Simulation summary

[r2SCAN] BaCaMgWN4 [I-4]: net spin moment = 0.00 Bohr magnetons per atom
[r2SCAN] N10 Sc7 Ta1 Ti2 [C2/m, #12]: net spin moment = 0.00 Bohr magnetons per atom